Formula	Space group	Functional	Remark	Result
InGaAs2(001) with a Sb overlayer	-	r2SCAN	-	interface energy 0.464 J/m²
P-4m2 InGaP2(112) [zincblende (110)] on F-43m BeTe(110)	-	r2SCAN+rVV10	-	separation work 1.52 J/m²; shortest interatomic distance across the interface 2.13 Å; interface dipole barrier 0.0233 eV
interface between Ni(111) and HfSiO4(100) (zircon structure)	-	r2SCAN+rVV10 with HSE06 band edges	-	Schottky barrier Φ_n 2.88 eV
interface of GaN with AlGaN (Al content 87.5%), pseudomorphic on Al0.1875Ga0.8125N(0001)	-	HSE06 + SOC	-	conduction band step from GaN to Al0.875Ga0.125N 1.12 eV; theoretical energy gap of GaN 3.25 eV; theoretical energy gap of Al0.875Ga0.125N 4.90 eV
pyrochlore Y2Ge2O7	Fd-3m	r2SCAN	-	incompressibility 216 GPa
ZrSe3(001) on top of IrF3(01-12)	-	r2SCAN+rVV10	-	separation work 0.699 J/m²; shortest interatomic distance across the interface 2.46 Å; interface dipole barrier -2.70 eV
PtSe2/MoSi2N4 vdW heterojunction	-	r2SCAN+rVV10 with HSE06 band edges	this method failed a lab check: barrier for holes	valence band step from PtSe2 to MoSi2N4 -0.158 eV
Zn0.3125Cd0.6875Se/MgSe0.75Te0.25 on Zn0.375Cd0.625Se(001)	-	HSE06 + SOC	-	conduction band step from Zn0.3125Cd0.6875Se to MgSe0.75Te0.25 1.10 eV; valence band step from MgSe0.75Te0.25 to Zn0.3125Cd0.6875Se 0.207 eV; theoretical energy gap of Zn0.3125Cd0.6875Se 1.57 eV; theoretical energy gap of MgSe0.75Te0.25 2.87 eV
BaO(100) on top of RbH(100)	-	r2SCAN+rVV10	-	separation work 0.242 J/m²; shortest interatomic distance across the interface 3.00 Å; interface dipole barrier 0.311 eV
MgNb2N2	P-3m1	vdW-DF-cx	-	E_form -0.90 eV atom⁻¹
(111) TiIr5Si surface	P4/mmm	r2SCAN	-	vacuum work function 5.00 eV
PbF2(110)/AgInSe2(110) heterointerface	-	r2SCAN+rVV10 with HSE06 band edges	-	valence band step from AgInSe2 to PbF2 -2.08 eV; conduction band step from AgInSe2 to PbF2 2.47 eV
Tl2Ge2O7	P2_1/c	HSEsol	-	cell volume per atom 13.3 Å3/atom
Pnma TiSi(110) on Fm-3m K2S(110)	-	r2SCAN+rVV10	this method failed a lab check: work of separation	separation work 1.24 J/m²
Pm-3m SrTiO3(110) on Ia-3 Dy2O3(110)	-	r2SCAN+rVV10 with HSE06 band edges	4f levels left out	valence band step from Dy2O3 to SrTiO3 0.0437 eV; conduction band step from Dy2O3 to SrTiO3 -2.11 eV
InAs0.75P0.25/In0.25Al0.75As on InP(001)	-	HSE06 + SOC	-	conduction band step from InAs0.75P0.25 to In0.25Al0.75As 0.864 eV; valence band step from In0.25Al0.75As to InAs0.75P0.25 0.318 eV; theoretical energy gap of InAs0.75P0.25 0.570 eV; theoretical energy gap of In0.25Al0.75As 1.75 eV
P63/mmc Ti2GaN(0001) on P63/mmc Ru(0001)	-	r2SCAN+rVV10	-	separation work 5.76 J/m²; shortest interatomic distance across the interface 2.45 Å; contact potential difference V_CPD -0.217 eV
InGeSbO6	P321	r2SCAN+rVV10	-	E_form -1.84 eV atom⁻¹
interface of Ge with CdMgS (Cd content 25%), pseudomorphic on GaAs(110)	-	HSE06 + SOC	-	valence band step from Cd0.25Mg0.75S to Ge 2.88 eV; theoretical energy gap of Ge 0.711 eV; theoretical energy gap of Cd0.25Mg0.75S 3.71 eV
R32 Ni3Se2(10-11) on R-3m Ba3V2O8(0001)	-	r2SCAN+rVV10	this method failed a lab check: work of separation	separation work 0.337 J/m²
Pt(100) on top of α-W(100), coincidence cell 2	-	r2SCAN+rVV10	-	separation work 5.90 J/m²; shortest interatomic distance across the interface 2.46 Å; contact potential difference V_CPD 1.36 eV
interface of NaSbO3 with Ba0.5Sr0.5TiO3, pseudomorphic on SrTiO3(001)	-	a dielectric-dependent hybrid + SOC	this method failed a lab check: barrier for electrons	conduction band step from NaSbO3 to Ba0.5Sr0.5TiO3 1.11 eV
Pm-3m KMgF3(100) on Amm2 BaTiO3(100)	-	r2SCAN+rVV10	-	separation work 1.89 J/m²; shortest interatomic distance across the interface 2.02 Å; interface dipole barrier 1.53 eV
NaCl(100)/RbAgO(110) heterointerface	-	r2SCAN+rVV10 with HSE06 band edges	-	valence band step from RbAgO to NaCl -3.03 eV; conduction band step from RbAgO to NaCl 0.774 eV